Calculated properties

The (100) surface of Y2Sb in I4/mmm (6.6 Å film) was studied in SevenNet-0 (machine-learned potential), where its surface energy equals 0.6 J/m².
The (100) face of zirconium titanium molybdenum nitride (Zr₂Ti₄MoN₇) in C2/m (9.6 Å slab) was studied in AM05 (remark: doubtful: it includes the strain energy of another functional's geometry), where its surface energy equals 2.2 J/m².
Within mBEEF, the (101̄0) face of hafnium vanadium boride (HfV₂B₆) in P6/mmm (9.1 Å slab) (remark: doubtful: it includes the strain energy of another functional's geometry) is found to have a surface energy of 3.5 J/m².
Within optB88-vdW, the (100) face of barium arsenide (Ba₂As) in I4/mmm (12.3 Å slab) (remark: doubtful: it includes the strain energy of another functional's geometry) is found to have a surface energy of 0.5 J/m².